Calculated properties

Compound & Case & Theory & Remark & Result \\
\hline
amorphous In-Ga-Zn oxide (In:Ga:Zn = 1:4:1) & O atom (bonded to 3 Ga; 3.17 Å from the defect) at an O vacancy holding one H (charge +1; as H on metal; the missing O was bonded to 2 Ga; nearest metals Ga at 1.8 Å, Ga at 2.4 Å, Zn at 2.7 Å, Ga at 2.9 Å and Zn at 3.0 Å) & r2SCAN & such values missed their lab check; a learned potential made the glass; the sign means little, as η is near 1 & oxygen-17 quadrupolar coupling C_Q 5.44 MHz; asymmetry η_Q of the quadrupole coupling tensor 0.99 \\
MoBr4···SiHCl3 precursor complex on the gas-phase silylation pathway to Mo(SiCl3)Br3 + HBr & spin triplet & ωB97X-D3(BJ) & - & S − ΣS(free reactants) at 298 K, 1 bar -153.9 J/(mol K); length of the extra molybdenum-chlorine bond connecting the two reaction partners 2.73 Å; Mo-Cl MBO (additional reactant–reactant bond) 0.33; net charge of the first reactant fragment from Hirshfeld population analysis -0.10 e; excess of spin-up over spin-down electrons on the first reactant's atoms 1.98 \\
GaN & nearest-neighbor Al_Ga–Cd_Ga pair, charge 0, spin 1/2, about Cs symmetry, nucleus: N with 3 Ga at 1.90 to 1.92 Å and 1 Cd at 2.14 Å, 3.55 Å from the atom with the most spin, mean of 2 alike & HSE06 & - & ¹⁴N Fermi contact hyperfine constant 1.72 MHz; nitrogen-14 anisotropic hyperfine parameter (A∥ − a)/2 2.90 MHz; ¹⁴N nuclear quadrupole coupling constant -0.70 MHz; asymmetry of the EFG tensor 0.64; spin density integrated over the atom's Voronoi cell 0.052 electrons; atomic s spin population ρ_s (PAW sphere) 0.001 electrons \\
gas-phase protolysis Ru(CH2CHCH2)2(cod) + HCl → Ru(CH2CHCH2)(cod)Cl + CH3CHCH2 & cod: 1,5-cyclooctadiene & PBE0-D3(BJ)//ωB97X-D3(BJ) & the same calculation in ωB97M-V missed its lab check on activation energies & singlet TS enthalpy at 298 K with respect to the isolated reactants (step 2 of 2) 69.6 kJ mol⁻¹ \\
α-PbO2-type TiO2 with 1 Gd for Ti and 1 F for O in 16 formula units & lowest arrangement found, stress-free & LDA & the same calculation in r2SCAN+rVV10 missed its lab check; the rutile cell can't hold a distortion that may lower it; the α-PbO2-type cell is partly reconstructed; these methods wrongly put other TiO2 phases below rutile; the α-PbO2-type cell's phonons weren't tested & total energy with respect to the rutile phase -47.0 meV per formula unit \\
gaseous ScH(OiPr)2⁺ & doublet, rearranged, cation of: hydridodiisopropoxoscandium & ωB97X-D3(BJ) & - & Hirshfeld charge of the scandium atom 0.76 e; integrated spin density on the Sc atom (Hirshfeld partitioning) 0.97 \\
H scission step SiH3OC(CH3)(CHC(CH3)(O))* → SiH2OC(CH3)(CHC(CH3)(O))* + H* on the (100) facet of Ir & - & harmonic transition-state theory on optB88-vdW//rev-vdW-DF2 & the same calculation in rev-vdW-DF2 missed its lab check on barriers; it probably has a faster way to split; the saddle is mainly another motion than the bond's breaking & log10(k_rev/s⁻¹) at 300 °C, per site at unit coverages -4.8; log10 of the reaction probability per gas-surface collision at 300 °C 0.0 \\
hydroxylated MgO(111) with 13.1 bridging OH groups nm⁻² & reaction O-H* + TiCl4 → O-TiCl3* + HCl (first ligand exchange), 0.91 nm² supercell & RPBE//r²SCAN+rVV10 & not checked against measurements & adsorption energy before reaction (negative if bound) 0.27 eV; reaction energy from separated reactants to separated products -0.54 eV; pre-desorption reaction energy, from separated reactants to adsorbed products -0.62 eV; ΔE_des of the gaseous product 0.08 eV \\
diffusion of the pair of substitutional P and a vacancy on Si sites along the coincidence interface of tetragonal WSi2(110) with Ti-terminated TiN(111) & 4:9 surface unit cells, twist angle 0.2°, in-plane strain in TiN of 1.2% and 0.4% & r2SCAN & this method missed its lab check; an idealized interface & E_m along [-111] 2.71 eV; activation energy for in-plane migration normal to [-111] 2.71 eV; excess migration barrier over bulk for the easiest direction 1.73 eV; migration barrier in the easiest direction minus the bulk's, plus the segregation energy 0.47 eV \\
GaSb (F-43m) with Be replacing 3.12% of the Ga atoms (5.5×10²⁰ cm⁻³) & periodic dopant array, charge state q = 0, cell fixed to the undoped r2SCAN+rVV10 lattice, no SOC & TASK on r²SCAN geometries & the same calculation in HSE06 missed its lab check & increase in the optical absorption threshold energy 0.543 eV; optical effective mass of holes m*_opt 0.311 mₑ; bare plasma frequency ω_p 1.56 eV \\
AlN & nearest-neighbor Ca_Al–V_N pair, overall spin moment 1 μB when the defect charge is -1, 0 μB when it is -2 & DD-r²SCAN & - & trap level E_t − E_v (-1/-2) 5.87 eV; trap depth E_c − E_t (-1/-2) 0.78 eV \\
Si-Si bond cleavage in Si(SiH3)2(OH)-SiH3 (a cluster model of silicon) by NH3 in aqueous solution & 1 M etchant plus 3 more explicit water molecules, associative channel, second alternative to the lowest channel identified & ωB97M-V/C-PCM//B3LYP-D4 & this method missed its lab check; rough, as a constrained structure stands in for a saddle & maximum Gibbs energy rise from the reactants or any minimum to a later transition state at 25 °C 131.7 kJ mol⁻¹ \\